optB88-vdW//r2SCAN+rVV10 predicts that (cyclopentadienyl)tris(dimethylamido)hafnium adsorbed on amorphous HfO$_{2}$ slab terminated by 6.7 F per nm² (1.19 nm² cell) (remark: not checked against measurements; one patch of a glass that a learned potential made; the slab has a lower form) has a molecular adsorption energy, E(surface + molecule) − E(surface) − E(molecule) of -2.21 eV. r2SCAN+rVV10 gives the reaction C2H6ClSi* → CH3* + CH3ClSi* at a full inhibitor layer of dichlorodimethylsilane (bound by SiMe2Cl2 → SiC2H6Cl* + Cl*; 1.7 per nm²) on clean TiN (100) facet (1.78 nm² cell) (remark: this method missed its lab check on layers' densities and losses) an E$_{a}$ of 1.72 eV.